Simulation summary

compound, space group, case, theory, remark, result
PbTiO₃ (PTO), C2/c, "point defect V_Ti, crystallographic site 4e, x/a = 0, y/b = 0.7, z/c = 0.25", r2SCAN with HSE06 band edges, -, transition level ε(4-/2-) measured from the VBM 1.45 eV; transition level ε(4-/2-) measured down from the CBM 2.40 eV
Cu₃Pd₂Sr, P6/mmm, "(10-10) slab, half a layer of SrCu termination above Pd", r2SCAN, -, E_surf 1.33 J/m^2
γ-manganese tetraphosphide, -, "(010) slab, 2 P termination above P, from the bulk band edges", r2SCAN, -, CBM depth below vacuum 4.34 eV
SrSnTeO6, P312, interstitial H, HSE06, further charges may be stable, transition level ε(-/+) measured from the VBM 3.79 eV; transition level ε(-/+) measured down from the CBM 0.80 eV
C14 Laves phase Fe₂Nb, P6₃/mmc, "(10-10) slab, Nb₂Fe termination above 2 Fe", r2SCAN, -, mean in-plane tensile surface stress 2.0 N/m
wurtzite BeSe, P63mc, Br on Se's site, r2SCAN with HSE06 band edges, -, transition level ε(-/+) measured from the VBM 3.06 eV; transition level ε(-/+) measured down from the CBM 1.06 eV
AuHfZr, I4mm, "(101) slab, Hf termination above Zr and, on the other side, Au termination above Zr", r2SCAN, -, mean surface excess energy per unit area 2.04 J/m^2; tensile surface stress averaged over both faces and all in-plane directions 2.2 N/m
Ag₄Ge₂HgS₇, Cc, "point defect V_Ge, Wyckoff position 4a (0.35, 0.33, 0.78)", r2SCAN with HSE06 band edges, further charges may be stable, number of unpaired electrons in the +2 charge state 0.00; number of unpaired electrons in the +1 charge state 1; number of unpaired electrons in the 0 charge state 0.00; number of unpaired electrons in the -2 charge state 0.00
Au₂S₂Sr, I4₁/amd, "point defect Hᵢ, growth conditions most conducive to defect formation", r2SCAN+rVV10 with HSE06 band edges, -, defect formation energy at mid-gap 1.64 eV
scheelite-type potassium pertechnetate, -, point defect Ba_K, r2SCAN with HSE06 band edges, "further charges may be stable; Its formation energy is below zero at every Fermi level, so either the crystal takes up this defect in bulk, or a competing phase that would limit it isn't listed", number of unpaired electrons in the +1 charge state 0.00; number of unpaired electrons in the 0 charge state 1
AgAsO₄Zn, I-4, "point defect N_O, in equilibrium with the competing phases the host would decompose into", r2SCAN with HSE06 band edges, -, ΔEf(q = +1) with the Fermi energy at the VBM 4.34 eV; ΔEf(q = 0) with the Fermi energy at the VBM 4.08 eV; ΔEf(q = -1) with the Fermi energy at the VBM 5.80 eV
BLaPt₂, P6₂22, "(11-21) slab, B termination above Pt and, on the other side, B termination above B and Pt", r2SCAN, -, mean surface excess energy per unit area 1.33 J/m^2; tensile surface stress averaged over both faces and all in-plane directions 1.7 N/m
Al₄BaS₇, Pmn2₁, point defect Hᵢ, DD-RSH-CAM, -, transition level ε(-/+) measured from the VBM 2.90 eV; transition level ε(-/+) measured down from the CBM 2.03 eV
Cd₃Te₄Zn, I-42m, "point defect Zn_Cd, 4d site at (0, 0.5, 0.25), at the chemical potential limit giving the lowest defect formation energy", r2SCAN+rVV10 with HSE06 band edges, -, ΔEf(q = 0) with the Fermi energy at the VBM 0.04 eV
AlCa₂P₃Pt₇, I-4m2, "(001) slab, Ca termination above Pt", r2SCAN, -, vacuum work function 2.02 eV
monoclinic zirconium dioxide, P2₁/c, (Al_Zr–Ta_Zr) defect complex, r2SCAN, the host may rearrange around Al_Zr–Ta_Zr(+2); the host may rearrange around Al_Zr(+1), Eb for (Al_Zr-Ta_Zr)²⁺ from Al_Zr⁺ + Ta_Zr⁺ (> 0 is attractive) 0.01 eV